DFT-PBEsol gives the (10$\bar{1}$0) surface plane of hexagonal TiIrPt (space group P6$_{3}$/mmc) (film thickness 11.3 Å) a γ$_{surf}$ of 2.24 J m-2. DFT-HSE06 gives the (100) surface plane of monoclinic Zr$_{8}$N$_{3}$O$_{2}$ (space group C2/m) (film thickness 15.6 Å) (remark: doubtful: it includes the strain energy of another functional's geometry) a γ$_{surf}$ of 1.81 J m-2. DFT-PBEsol gives the (101) surface of VMo4Ge3 (space group I4/mcm) (10.9 Å film) a γ$_{surf}$ of 2.11 J m-2. SOGGA predicts that the (11$\bar{2}$0) surface plane of rhombohedral AgAl$_{7}$ (space group R$\bar{3}$m) (film thickness 5.7 Å) (remark: doubtful: it includes the strain energy of another functional's geometry) has a γ$_{surf}$ of 1.22 J m-2. optPBE-vdW predicts that the (11$\bar{2}$0) surface plane of trigonal BaSrZn$_{2}$Sn$_{2}$ (space group P$\bar{3}$m1) (film thickness 9.2 Å) (remark: doubtful: it includes the strain energy of another functional's geometry) has a γ$_{surf}$ of 0.78 J m-2. DFT-r2SCAN predicts that the (110) surface plane of cubic CoPtSi (space group F$\bar{4}$3m) (film thickness 5.8 Å) (remark: doubtful: it includes the strain energy of another functional's geometry) has a γ$_{surf}$ of 1.80 J m-2. optB88-vdW predicts that the (100) surface plane of tetragonal BaGaSbF (space group P4/nmm) (film thickness 9.6 Å) (remark: doubtful: it includes the strain energy of another functional's geometry) has a γ$_{surf}$ of 0.44 J m-2. DFT-r2SCAN gives the (010) surface plane of monoclinic Cu$_{3}$O$_{2}$F$_{2}$ (space group P2$_{1}$/c) (film thickness 6.0 Å) a γ$_{surf}$ of 0.79 J m-2. r²SCAN+SOC gives the (110) surface plane of triclinic RhBi$_{2}$ (film thickness 9.7 Å) (remark: doubtful: it includes the strain energy of another functional's geometry) a γ$_{surf}$ of 0.45 J m-2. PET-OMat-S (machine-learned potential) predicts that the (100) PdCs2I2Cl4 surface (space group I4/mmm) (film 8.0 angstroms in thickness) has a γ$_{surf}$ of 0.07 J m-2. DFT-HSE06 predicts that the (001) surface plane of tetragonal Ag$_{3}$Te$_{2}$ (space group P$\bar{4}$2$_{1}$m) (film thickness 5.1 Å) (remark: doubtful: it includes the strain energy of another functional's geometry) has a γ$_{surf}$ of 0.23 J m-2. DFT (LDA) predicts that the (001) surface plane of monoclinic Pt$_{7}$Ag$_{5}$ (space group C2/m) (film thickness 20.6 Å) (remark: doubtful: it includes the strain energy of another functional's geometry) has a γ$_{surf}$ of 1.92 J m-2. PET-OMAD-S (machine-learned potential) gives the (001) surface plane of orthorhombic TiTa$_{2}$Ge$_{6}$ (space group C222) (film thickness 20.2 Å) a γ$_{surf}$ of 1.83 J m-2. DFT-r2SCAN predicts that the (100) surface plane of orthorhombic Ta$_{3}$Mo (space group Pmma) (film thickness 6.9 Å) has a γ$_{surf}$ of 2.77 J m-2. DFT-r2SCAN gives the (110) surface of NbNi2Al3 (space group P4/mmm) (4.0 Å film) a γ$_{surf}$ of 1.87 J m-2. DFT-PBEsol gives the (110) surface plane of tetragonal Ti$_{2}$CrRh (space group P4/mmm) (film thickness 8.5 Å) a γ$_{surf}$ of 2.59 J m-2. DFT-r2SCAN gives the (110) surface plane of B2 ScZn (film thickness 9.3 Å) a γ$_{surf}$ of 1.48 J m-2. SG4 gives the (11$\bar{2}$0) surface plane of trigonal TlCdInBr$_{6}$ (space group P312) (film thickness 3.5 Å) (remark: doubtful: it includes the strain energy of another functional's geometry) a γ$_{surf}$ of 0.06 J m-2. SevenNet-0 (machine-learned potential) predicts that the (100) surface plane of tetragonal YMnNiGe$_{2}$ (space group I$\bar{4}$m2) (film thickness 8.0 Å) has a γ$_{surf}$ of 1.17 J m-2. DFT-PBEsol predicts that the (100) surface plane of orthorhombic RhAs (space group Pnma) (film thickness 8.4 Å) has a γ$_{surf}$ of 1.81 J m-2. BEEF-vdW predicts that the (110) surface plane of tetragonal Rh$_{8}$Cu (space group I4/mmm) (film thickness 16.9 Å) (remark: doubtful: it includes the strain energy of another functional's geometry) has a γ$_{surf}$ of 2.23 J m-2. SevenNet-l3i5 (machine-learned potential) gives the (11$\bar{2}$0) surface plane of rhombohedral Co$_{3}$Zn (space group R$\bar{3}$m) (film thickness 3.8 Å) a γ$_{surf}$ of 2.05 J m-2. DFT-r2SCAN gives the (010) surface of IrSbAs (space group P21/c) (9.5 Å film) a γ$_{surf}$ of 1.29 J m-2. DFT-r2SCAN gives the (100) surface plane of tetragonal ordered In$_{0.75}$Ga$_{0.25}$P (space group I$\bar{4}$2m) (film thickness 11.5 Å) a γ$_{surf}$ of 1.08 J m-2.